Computed values

According to r2SCAN, PuBiCaO6 (P-31c, No. 163) has a sizes of spin moments (with spin-orbit coupling, Pu) of 1.08 μB and a net spin moment (with spin-orbit coupling) of 0.95 μB per formula unit.
According to r2SCAN, YbRh2 (Fd-3m) has a sizes of spin moments (with spin-orbit coupling, Yb) of 0.35 μB.
According to r2SCAN, SnZnCuO4 (Imma, No. 74) has a sizes of spin moments (with spin-orbit coupling, Cu) of 0.67 μB.
According to r2SCAN, PuScK2O4 (P2/m, No. 10) has a sizes of spin moments (with spin-orbit coupling, Pu) of 4.15 μB.